Computed values

At the r2SCAN level, the V_Mg-V_O complex in magnesia (MgO) (q = -2) (remark: such values missed their lab check, which had only other elements; the frozen core may make Mg's shifts 10 to 20% too large) shows a Mg 2p ΔBE (initial state, defective minus perfect crystal, 4-atom average at 2.3 Å from the defect center) of -0.77 eV, a Mg 2p ΔBE (initial state, defective minus perfect crystal, 4-atom average at 3.1 Å from the defect center) of -0.82 eV, a Mg 2p ΔBE (initial state, defective minus perfect crystal, 3-atom average at 3.7 Å from the defect center) of -0.80 eV and a Mg 2p ΔBE (initial state, defective minus perfect crystal, 3-atom average at 4.4 Å from the defect center) of -0.92 eV.